| Formula | System | Method | Remark | Result |
|---|---|---|---|---|
| α-cristobalite SiO2(101) with 4.9 single silanols per nm² | C atom (bonded to H, 2 C and Al; one of 3 alike) of intact adsorbed Al(iPr)3, coverage 0.61 per nm² | r²SCAN ΔSCF on r²SCAN+rVV10 geometries | its lab check passed, but had no case like this | C 1s BE (vs. E_vac of the adsorbate-free surface, one-point calibration to experiment) 288.46 eV |
| clean Pt(111) | C atom (in C6H14NSi; bonded to 3 H and C; one of 4 alike) of reacted SiH3(NiPr2) (split into C6H14NSi (on Pt) and 3 × H (on Pt)), coverage 0.94 × 10¹⁴ cm⁻² | PBEsol ΔSCF on r²SCAN+rVV10 geometries | its lab check passed, but had no case like this; other products may be lower | binding energy of the C 1s photoemission line (zero at the Fermi level, calibrated using one measured line) 284.27 eV |
| clean Co(0001) | C atom (bonded to 3 F and C) of intact adsorbed CF3COOH, coverage 1.19 × 10¹⁴ cm⁻² | PBEsol ΔSCF on r²SCAN+rVV10 geometries | its lab check passed, but had no case like this | binding energy of the C 1s photoemission line (zero at the Fermi level, calibrated using one measured line) 291.31 eV |
| fluorine-passivated Si(100)-2×1 surface with a single F on every dimer atom | C atom (in C2H6N; bonded to 3 H and N; one of 2 alike) of reacted HfCp(NMe2)3 (split into C9H17FHfN2 (with F from the slab, with no bond to the surface) and C2H6N (on Si)), coverage 0.85 × 10¹⁴ cm⁻² | r²SCAN ΔSCF on r²SCAN+rVV10 geometries | its lab check passed, but had no case like this; other products may be lower | C 1s BE (vs. E_vac of the adsorbate-free surface, one-point calibration to experiment) 291.14 eV |
| bare TiN(100) | C atom (in C9H24N3Zr; bonded to 3 H and N; one of 3 alike) of the adsorbed product of the step Zr(NEtMe)4 → Zr(NEtMe)3* + NEtMe*, coverage 0.86 per nm² | r²SCAN ΔSCF on r²SCAN+rVV10 geometries | its lab check passed, but had no case like this; the product may have lower forms; the hole is probably overscreened in this small cell | binding energy of the C 1s photoemission line (zero at the Fermi level, calibrated using one measured line) 286.71 eV |
| clean Ru(0001) | C atom (bonded to 2 H, N and C; C-N 1.47 Å, C-C 1.53 Å; one of 3 alike) of intact adsorbed Zr(NEtMe)4, coverage 0.63 × 10¹⁴ cm⁻² | RPBE ΔSCF on r²SCAN+rVV10 geometries | its lab check passed, but had no case like this | binding energy of the C 1s photoemission line (zero at the Fermi level, calibrated using one measured line) 285.34 eV |
| clean m-HfO₂(-111) | C atom (in C11H10Co2O5; bonded to O and Co; one of 4 alike) of the adsorbed product of the step CCTBA → CO* + C11H10Co2O5* (CCTBA dissociates at its Co-C bond), coverage 0.76 × 10¹⁴ cm⁻² | HSE06 ΔSCF on r²SCAN+rVV10 geometries | its lab check passed, but had no case like this; the product may have lower forms; less sure, as electrons probably drifted into a level that the hole pulls down | C 1s BE (vs. E_vac of the adsorbate-free surface, one-point calibration to experiment) 292.95 eV |
| clean Ge(100)-p(2×2) with buckled dimers | C atom (bonded to H and 2 C; C-C 1.36 to 1.48 Å) of intact adsorbed Pt(MeCp)Me3, coverage 0.78 × 10¹⁴ cm⁻² | r²SCAN ΔSCF on r²SCAN+rVV10 geometries | its lab check passed, but had no case like this; partly dissociated, with a bond stretched by over 18%; at best metastable, as a reacted form is lower; less sure, as electrons probably drifted into a level that the hole pulls down | C 1s BE (vs. E_vac of the adsorbate-free surface, one-point calibration to experiment) 288.84 eV |
| non-crystalline Al₂O₃ carrying 7.2 OH per nm² of surface | C atom (in C12H33N4Zr; bonded to 3 H and C; C-C 1.52 Å; one of 3 alike) of reacted Zr(NEtMe)4 (turned into C12H33N4Zr (with H from the slab, on O)), coverage 0.45 × 10¹⁴ cm⁻² | r²SCAN ΔSCF on r²SCAN+rVV10 geometries | its lab check passed, but had no case like this; one small patch, and a learned potential made the glass; the surface is metastable, as it has a lower form; other products may be lower | C 1s BE (vs. E_vac of the adsorbate-free surface, one-point calibration to experiment) 290.26 eV |
| bare 4H-SiC(11-20) | C atom (in C2H6Ga; bonded to 3 H and Ga; one of 2 alike) of reacted GaMe3 (split into C2H6Ga (on C) and CH3 (on Si)), coverage 0.93 per nm² | r²SCAN ΔSCF on r²SCAN+rVV10 geometries | its lab check passed, but had no case like this; other products may be lower | C 1s BE (vs. E_vac of the adsorbate-free surface, one-point calibration to experiment) 289.00 eV; binding energy offset of the carbon 1s photoemission peak from the substrate's own peak 1.19 eV; C 1s core-level shift excluding final-state screening, relative to the same line of the substrate 0.20 eV; C 1s XPS shift due to final-state effects, measured from the substrate's own peak 0.99 eV |
| buckled-dimer Si₀.₅Ge₀.₅(100)p(2×2) surface without adsorbates | C atom (in C4H10AlO; bonded to H, O and 2 C) of reacted AlMe2(OiPr) (split into C4H10AlO (on Ge and Si) and CH3 (on Si)), coverage 0.82 × 10¹⁴ cm⁻² | r²SCAN ΔSCF on r²SCAN+rVV10 geometries | its lab check passed, but had no case like this; one random arrangement of the alloy; other products may be lower; less sure, as electrons probably drifted into a level that the hole pulls down | C 1s BE (vs. E_vac of the adsorbate-free surface, one-point calibration to experiment) 292.18 eV |
| clean Cu₂O(111) surface | C atom (in C2H5; bonded to 2 H and C, and to O of the surface) of reacted ZnEt2 (split into C2H5Zn (on Cu and O) and C2H5O (with O from the slab, with no bond to the surface)), coverage 0.81 × 10¹⁴ cm⁻² | r²SCAN ΔSCF on r²SCAN+rVV10 geometries | its lab check passed, but had no case like this; another termination may be more stable; the surface is metastable, as it has a lower form; includes a rearrangement of the slab; other products may be lower; less sure, as electrons probably drifted into a level that the hole pulls down | C 1s BE (vs. E_vac of the adsorbate-free surface, one-point calibration to experiment) 291.30 eV |
| bare θ-TaN(0001), ending in Ta | C atom (in CH3O; bonded to 3 H and O) of reacted MeOH (split into CH3O (on Ta) and H (on Ta)), coverage 1.12 × 10¹⁴ cm⁻² | RPBE ΔSCF on r²SCAN+rVV10 geometries | its lab check passed, but had no case like this; the surface is metastable, as it has a lower form; other products may be lower | binding energy of the C 1s photoemission line (zero at the Fermi level, calibrated using one measured line) 286.42 eV |
| hydroxylated anatase TiO₂(001) surface (4.7 terminal OH/nm²) | C atom (in CHO2; bonded to H and 2 O) of the adsorbed product of the step OH* + HCOOH → O2CH* + H2O, coverage 0.78 × 10¹⁴ cm⁻² | PBEsol ΔSCF on r²SCAN+rVV10 geometries | the real surface's full reconstruction is left out; the product may have lower forms; less sure, as electrons probably drifted into a level that the hole pulls down | C 1s BE (vs. E_vac of the adsorbate-free surface, one-point calibration to experiment) 294.39 eV |
| bare MgO(100) | C atom (bonded to H and 2 C, and to Mg of the surface) of intact adsorbed hexafluoroacetylacetone (enol), coverage 0.71 per nm² | HSE06 ΔSCF on r²SCAN+rVV10 geometries | its lab check passed, but had no case like this; at best metastable, as a reacted form is lower; a bond of the surface opens | C 1s BE (vs. E_vac of the adsorbate-free surface, one-point calibration to experiment) 288.57 eV |
| clean Rh(111) | C atom (bonded to 3 H and C; one of 3 alike) of intact adsorbed tBuOH, coverage 1.01 × 10¹⁴ cm⁻² | r²SCAN ΔSCF on r²SCAN+rVV10 geometries | its lab check passed, but had no case like this | binding energy of the C 1s photoemission line (zero at the Fermi level, calibrated using one measured line) 284.54 eV |